DFT results

- hexagonal La-Cu-Al compound LaCu3Al2 in #191: PET-OMat-S (machine-learned potential) volume 17.0 Å³/atom
- rhombohedral Ge2BiNbO6 in #146: r2SCAN+rVV10 (remark: without LO-TO splitting) highest zone-center phonon 707 cm-1
- tetragonal Ca2Sn2AsP in #99: PBEsol resistivity at 300 K 25.7 μΩ cm
- rhombohedral ZrSn3S6Se2 in #166, using the TiSn3S6Se2 cell parameters: GW (G0W0 from r2SCAN) calculated smallest direct gap 1.326 eV